Calculated properties

| Formula | Space group | System | Theory | Remark | Vacuum work function [eV] |
|---|---|---|---|---|---|
| (0 1 0) Ag3SeF2 surface | Immm, #71 | 5.2 Å thick film | DFT-PBEsol | doubtful | 5.2 |
| K2NiO2 | - | (110) film, ≈11 Å thick, Ni → Mn substitution at the outermost Ni sites | DFT-PBEsol | - | 2.9 |
| (0 0 1) Ir4InSe8 surface | F-43m, #216 | 5.3 Å thick film | DFT-HSE06 | - | 4.9 |
| Ca2Pd2Au3 | C2/m | (001) surface, 19.2 Å film | OFR2 | - | 4.3 |
| TiV2C | Cmcm | (010) surface, 8.6 Å film | DFT-r2SCAN | - | 3.9 |
| (1 0 0) D022 MoNi3 surface | - | 5.3 Å thick film | DFT-HSE06 | - | 4.6 |
| MgPSe3 | - | Si substitutional on P (Si(P)) in a sheet, x_Si = 7.14% | DFT-PBEsol | - | 6.0 |
| (0 0 1) Co8Ga surface | I4/mmm, #139 | 3.5 Å thick film | DFT-PBEsol | - | 4.7 |
| (1 0 0) MgYAl4 surface | Immm, #71 | 11.2 Å thick film | DFT-PBEsol | - | 4.0 |
| (1 0 0) CaCoNiGe2 surface | I-4m2, #119 | 7.9 Å thick film | DFT-HSE06 | - | 4.2 |
| Au3Sb2 | R-3m | (11-20) surface, 5.9 Å film | vdW-DF3-opt1 | - | 4.7 |
| (10-10) Y2ZrZn3 surface | P-3m1, #164 | 16.8 Å thick film | DFT-HSE06 | - | 3.1 |